First-principles data

[DFT-r2SCAN] AlB2-type titanium diboride(10-11) surface, 8.1 Å film: density of states within about 0.2 eV of the Fermi level = 0.220 states/eV per atom
[DFT-PBEsol] AgAlSe2 in P3m1 (remark: doubtful: the cells may differ in a second way, such as a distortion that only some of them made, so their differences needn't come from the stated change): computed band gap = 0.89 eV [measured: AgAlSe2 (chalcopyrite, I-42d): band gap = 2.55 eV]
[DFT-r2SCAN] Ag3TeSe4 in Pmn21: density of states within about 0.4 eV of the Fermi level = 0.417 states/eV per atom
[SevenNet-l3i5 (machine-learned potential)] Ba2Ti13O22 in Cmce, no. 64: formation energy = -2.95 eV per atom
[MS1] Ba4Ca5Se3Te6 in C2, no. 5 (remark: doubtful: it includes the strain energy of another functional's geometry): energy of mixing from Ca3SeTe2 and Ba3SeTe2 in the P-3m1 structure = 46.12 meV/atom
[DFT-r2SCAN] CoSbTe in P21/c: volume = 20.9 Å³ per atom
[DFT-r2SCAN] V2RhPt in Cmmm, neutral V-on-Rh antisite, 32-atom cell: density of states within about 0.4 eV of the Fermi level = 0.895 states/eV per atom
[r²SCAN+D3(BJ)-ATM] Sr5CaZn4 in P4/mmm, no. 123: density of states within about 0.2 eV of the Fermi level = 0.786 states/eV per atom
[DFT-PBEsol] Ti5GaSb2 in I4/mcm, no. 140, neutral missing Sb atom (V_{Sb}), 32-atom cell, from the pure elements: formation energy = 4.00 eV
[DFT (LDA)] In2GaAs3 in Pm, no. 6, substitutional C on the As site (C_{As}) (site 3 of 6), 1 in 12 (remark: doubtful: it includes the strain energy of another functional's geometry): substitution energy = 3.02 eV
[MS-PBEl] Ba2SrCl6(110) surface in Immm, no. 71, 8.2 Å film: ionization potential = 7.21 eV
[DFT-PBEsol] V3MnGa2C2 in P3m1, no. 156, substitutional Cr on the Mn site (Cr_{Mn}), 1 in 4: density of states within about 0.4 eV of the Fermi level = 0.669 states/eV per atom, spin polarisation near the Fermi level = 9.41 %, largest spin moment on one atom = 1.405 μB
[vdW-DF-C09] WIr2Rh in Amm2, no. 38, neutral Rh-on-W antisite defect (Rh_{W}) (site 2 of 2), 32-atom cell: density of states within about 0.4 eV of the Fermi level = 0.764 states/eV per atom
[DFT-HSE06] Hf2NbWC4(010) surface in C2/m, no. 12, 7.9 Å film: computed band gap = 0.00 eV
[DFT-r2SCAN] brownmillerite-type Sr2In2O5, substitutional Hg on the In site (Hg_{In}) (6-fold site), 1 in 8 (remark: doubtful: two programs disagree under PBEsol): net spin moment of the cell = 1 μB
[v2-sregTM] Ti2V2CN3(11-20) surface in R-3m, no. 166, 7.4 Å film: density of states within about 0.2 eV of the Fermi level = 0.584 states/eV per atom